Within GGA-PBEsol, a coherently strained 2 ML Co overlayer on Rh(111) (remark: the added element's arrangement is assumed) is found to have a d-band centre of top-layer Co relative to the Fermi level of -1.29 eV.

Within RPBE, the cobalt (0001) surface with a quarter of its top-layer atoms replaced by manganese (remark: the added element's arrangement is assumed) is found to have a d-band centre of top-layer Co relative to the Fermi level of -1.25 eV and a d-band centre of top-layer Mn relative to the Fermi level of -0.21 eV.